Computed values

- amorphous Ta2O5 with 4.7 OH/nm², HfCl4 adsorbed on a full inhibitor layer of trimethoxy(propyl)silane (bound by Si(nPr)(OMe)3 + H* → SiC5H13O2* + CH4O; 1.6 per nm²), surface cell area 1.27 nm², p = 10 Pa: transition-state theory on rev-vdW-DF2//r2SCAN+rVV10 (remark: not checked against measurements; one patch of a glass that a learned potential made; the slab has a lower form; with estimated vibrations) lg θeq for molecular adsorption at 250 °C, with no reactions considered -0.8
- elementary step cyclo[C(CHCH)CHCHCHCH]* + O* -> cyclo[C(CHC)CHCHCHCH]* + OH* on the Ru(0001) surface: optB88-vdW//rev-vdW-DF2 (remark: not checked against measurements) reaction energy for separately adsorbed reactants and products 0.51 eV
- gas-phase ion-pair formation e⁻ + Sn(hmds) → Sn⁺ + hmds⁻ + e⁻, hmds: bis(trimethylsilyl)amido: B2GP-PLYP-D3(BJ)//ωB97X-D3(BJ) (remark: not checked against measurements) thermochemical reaction threshold ΔE(0 K) 7.87 eV
- rutile TiO2 supercell (8 formula units) containing 1 oxygen vacancy and 2 Sc substituting for Ti, coherent epitaxial (101) film on IrO2, most stable of the arrangements tested, P1 structure: DFT-PBEsol (remark: not checked against measurements) energy of the strained cell relative to the stress-free cell 38.2 meV per formula unit, ⟨σ∥⟩ (tension positive) -7.4 GPa, basal-parameter misfit strain imposed on the film plane (+ tensile, − compressive) -3.75 %, c-parameter misfit strain imposed on the film plane (+ tensile, − compressive) 3.66 %
- β-ZrF4(-111), reaction Zr(C2H5)* + F* + Zn(C2H5)2(g) → Zr(C2H5)2* + ZnF(C2H5)(g) at a top Zr atom (originally bonded to 6 F), 1.80 nm² cell: ωB97M-V//r2SCAN+rVV10 (remark: not checked against measurements) reaction energy of the ligand's uptake 1.75 eV
- monoclinic ZrO2, Si substitutional on O (SiO), Wyckoff position 4e, coordinated by 3 Zr and 1 O at an average distance of 2.21 Å: r2SCAN with HSE06 band edges (remark: an unsure finite-size correction) zero-phonon transition energy for electron capture by the q = +5 defect 2.82 eV, structural relaxation energy after a defect of charge +5 captures an electron 1.39 eV, emission bandwidth at room temperature for electron capture by a center of charge +5 0.68 eV
- aqueous-phase Si–O bond scission by HF + H3O⁺ in the SiO2 model cluster Si(OH)F2-OSi(OH)3, extra explicit H2O: 3, etchant: 1 mol/L, preassociated, mechanism: associative: PBE0-D3(BJ)/SMD//B3LYP-D4 (remark: this method missed its lab check) Gibbs free energy of association of the separated reactants into the reactant complex at 25 °C 13.9 kJ mol⁻¹, Gibbs energy of activation Δ‡G for TS1 measured from the isolated reactants (formation of the Si-F bond, 25 °C) 39.0 kJ mol⁻¹, Gibbs free energy of the first intermediate (adduct) relative to the separated reactants at 25 °C 16.2 kJ mol⁻¹, Gibbs energy ΔG of transition state 2 (transfer of hydrogen) relative to the infinitely separated reactants at 25 °C 38.5 kJ mol⁻¹, second-intermediate free energy referenced to the free reactants (adduct, 25 °C) 36.1 kJ mol⁻¹, free energy of the third transition state (Si-O bond breaking) with respect to the isolated reactants at 25 °C 44.2 kJ mol⁻¹
- bare Mo(110), C atom (bonded to H, 2 C and Mo, and to Mo of the surface; C-C 1.43 to 1.48 Å, C-Mo 2.24 Å, C-surface Mo 2.32 Å) of intact adsorbed Mo(C6H6)2, coverage 0.89 per nm²: r2SCAN+rVV10 (remark: partly dissociated, with a bond stretched by over 18%; at best metastable, as a reacted form is lower) interatomic distance between bonded C and H atoms 1.16 angstrom, height along the surface normal, measured from the adsorbate-free slab's topmost heavy atom 2.3 angstrom